Calculated properties

tetragonal Sn2AuCa3 [#123]; DFT (PBEsol); out-of-plane (c-axis) ρλ product 29.61 10⁻¹⁶ Ω m²
tetragonal ordered Pt2Ge0.5Si0.5 [#123]; r2SCAN meta-GGA; out-of-plane (c-axis) ρλ product 6.728 10⁻¹⁶ Ω m²